compound	space group	system	method	remark	result
Al4InSc3N8	Cm	neutral indium antisite on the scandium site (In_Sc) (site 3 of 3), 32-atom cell, μ_i = μ_i(pure element)	r2SCAN+rVV10	doubtful: it includes the strain energy of another functional's geometry	formation enthalpy 4.89 eV
Ga2Ca3Ge4	C2/m	(010) surface plane, 6.1 Å thick film	r2SCAN	doubtful: the cells may differ in a second way, such as a distortion that only some of them made, so their differences needn't come from the stated change	electronic DOS in a window of about ±0.2 eV centered on the Fermi energy 0.347 states/eV per atom